DFT results

With r2SCAN, we obtain for SnIrY (space group P-62m, No. 189) a formation energy per atom of -0.91 eV atom⁻¹.
With r2SCAN+rVV10, we obtain for ThCuKSe3 (space group Cmcm, No. 63) a magnetic moment of 0.00 Bohr magnetons per atom.
Calculations on Ca3Ni9Zn4In2 (space group Amm2) with r2SCAN yield a magnetic moment of 0.00 Bohr magnetons per atom.
Calculations on Mn3Br4Cl4 (space group C2/m, No. 12) with r2SCAN+rVV10 yield a volume per atom of 25.3 Å^3/atom.
Calculations on EuCs3Cl6 (space group P21/c, No. 14) with PBE yield a formation energy per atom of -2.07 eV atom⁻¹.
Calculations on ScBiCaBaO6 (space group F-43m, No. 216) with r2SCAN yield a formation energy per atom of -2.57 eV atom⁻¹.
Calculations on W4TaGe2Si (space group I4/mcm, No. 140) with r2SCAN yield a volumetric mass density of 15.00 g/cm³, an E_coh of 6.54 eV atom⁻¹ and a total DOS at the Fermi energy of 0.55 per eV per atom.
Calculations on Cr3TlO8 (space group C2/m, No. 12) with r2SCAN yield a calculated direct gap Eg^dir of 1.58 eV.
Calculations on K3MoF6 (space group Fm-3m) with HSE06 yield a calculated direct gap Eg^dir of 3.55 eV.
With r2SCAN, we obtain for VSr2H2O2 (space group I4/mmm, No. 139) a volumetric mass density of 4.21 g/cm³, an energy above the convex hull of competing phases of 119 meV per atom, an E_coh of 4.40 eV atom⁻¹ and a total DOS at the Fermi energy of 0.26 per eV per atom.
Calculations on Sr2NiRuO6 (space group I4/m) with r2SCAN (remark: the magnetic order is undecided) yield a site magnetic moment (max.) of 1.55 Bohr magnetons, a magnetisation μ0M of 0.39 T, an absolute value of the spin polarization at EF of 100 % and a min(E_non-FM) − EFM of 7.9 meV per magnetic atom.
Calculations on cesium dicyanamide (CsC2N3) (space group P1, No. 1) with r2SCAN+rVV10 yield a volume per atom of 18.2 Å^3/atom.
With r2SCAN+U, we obtain for WVKF6 (space group Cm, No. 8) a site magnetic moment (max.) of 2.27 Bohr magnetons, a magnetisation μ0M of 0.00 T and a min(E_non-FM) − EFM of -53 meV per magnetic atom.
Calculations on YTlSe2 (space group P63/mmc, No. 194) with r2SCAN+rVV10 yield a volumetric mass density of 6.56 g/cm³, an energy above the convex hull of competing phases of -54 meV per atom and an E_coh of 4.63 eV atom⁻¹. When YTlSe2 (monoclinic) is measured, the density is 6.34 g/cm³ (X-ray).
Calculations on divanadium hydride (V2H) (space group I-42d, No. 122) with r2SCAN yield a volumetric mass density of 5.89 g/cm³, an energy above the convex hull of competing phases of 23 meV per atom, an E_coh of 4.06 eV atom⁻¹ and a total DOS at the Fermi energy of 0.77 per eV per atom.
Calculations on Ti4Cd2N3 (space group R-3m, No. 166) with r2SCAN yield a magnetic moment of 0.00 Bohr magnetons per atom.